| Compound | Symmetry | Case | Functional | Remark | Effective mass of electrons [mₑ] | experimental value |
|---|---|---|---|---|---|---|
| BAlN2 | P3m1 | - | GLLB-SC | - | 0.49 | - |
| wurtzite GeSi | P6₃mc | (0001)-plane biaxial strain: -0.8% | r²SCAN | doubtful | 0.26 | - |
| NaCl-type SrTe | - | (110)-plane biaxial strain: +1.2% | WC | doubtful | 0.34 | - |
| cubic CdS | F-43m | - | GGA-PBEsol | - | 0.11 | CdS (P63mc): electron mass = 0.2 m_e (0 K) |